formula, space group, functional, remark, ΔH_f [eV/atom]
Mg2HgO3, P4/nmm, WC, doubtful: it includes the strain energy of another functional's geometry, -2.0
PbGaZn2Li, I-4m2, vdW-DF-C09, -, 0.1
LuGdO4, Cm, HSE, doubtful: it includes the strain energy of another functional's geometry, -3.0
AlAuS2, P2/c, HSE, -, -0.8
Ni7Ag, P4/mmm, vdW-DF-cx, doubtful: it includes the strain energy of another functional's geometry, 0.1
KNCO, R3m, GGA-PBEsol, -, -1.0
KAgPo, P4/nmm, GGA-PBEsol, -, -0.5
Ba2Cu, I4/mmm, r²SCAN, -, 0.0
antimony selenobromide (SbSeBr), R3m, RPA@r2SCAN, doubtful: it includes the strain energy of another functional's geometry, -0.5
ordered CoSn0.25Si1.75, P-43m, GGA-PBEsol, -, -0.4
In2CaBaN2, Imma, DFT-LDA, doubtful: it includes the strain energy of another functional's geometry, -0.6
CaCdBi2S4Br2, C2/m, MACE-MPA-0 (machine-learned potential), -, -1.0
In2Ga2AlP5, R3m, AM05, doubtful: it includes the strain energy of another functional's geometry, -0.3
Sn3ZrS6Se2, R-3m, r²SCAN, -, -0.8
Cd2RbBO3BrCl, R3, SevenNet-l3i5 (machine-learned potential), -, -1.7
Sn2PbMgTe4, P2/m, GGA-PBEsol, -, -0.4